DFT results

When InAl$_{4}$BN$_{6}$ (No. 8) is calculated with r²SCAN, the volume is 10 Å^3/atom.